Simulation summary

Calculations on N_O-H complex near the a-Al<sub>2</sub>O<sub>3</sub>/a-In<sub>3</sub>GaZn<sub>2</sub>O<sub>8</sub> interface (z = 6.9 Å into amorphous In<sub>3</sub>GaZn<sub>2</sub>O<sub>8</sub>, with z = 0 at interface 1) with HISS (remark: one site in one model; includes a wider rearrangement of the stack; its depth differs with its charge; not checked against measurements) yield a binding energy (positive if bound) relative to a free H atom (charge +4 before and after) of 3.36 eV and a binding energy (positive if bound) relative to a free H atom (charge +2 before and after) of 3.22 eV. With HISS, we obtain for Si on As's site with added H near the interface of Al2O3 on As-terminated In0.5Ga0.5As(001) (at a depth of 3.8 Å in In<sub>0.5</sub>Ga<sub>0.5</sub>As, measured from interface 1 between its upper As-terminated (001) face and Al<sub>2</sub>O<sub>3</sub>) (remark: one site in one model; not checked against measurements) a binding energy (positive if bound) relative to a free H atom (Fermi level at the VBM of In0.5Ga0.5As) of 2.83 eV, a binding energy (positive if bound) relative to a free H atom (Fermi level at mid-gap of In0.5Ga0.5As) of 2.41 eV and a binding energy (positive if bound) relative to a free H atom (Fermi level at the CBM of In0.5Ga0.5As) of 1.99 eV.